hybrid DFT (HSE06) run on rhombohedral YNbP₂ (R3̄m, no. 166), cell parameters taken from YHfP₂ finished: density of states within about 0.2 eV of the Fermi level = 0.322 states/eV per atom, mean Fermi velocity = 4.871 10⁵ m/s
rev-vdW-DF2 run on orthorhombic ZrRuCuZn (Pmmm, no. 47) finished: density of states within about 0.2 eV of the Fermi level = 0.715 states/eV per atom, mean Fermi velocity = 3.688 10⁵ m/s